Computed values

## YAG (Y3Al5O12) (Ia-3d), interstitial Ag
HSE06 results
remark: the guest may have taken a host atom's site; this charge state isn't settled
d_NN(Ag–O) at q = -1: 2.35 angstrom